Simulation summary

[MACE-MPA-0 (machine-learned potential)] DyPdAl2 (Cmcm): mean atomic volume = 19.2 Å³ per atom
[r²SCAN+D4] C6H5BrN2 (P-1), at 1 GPa (remark: doubtful): electron effective mass = 3.00 m₀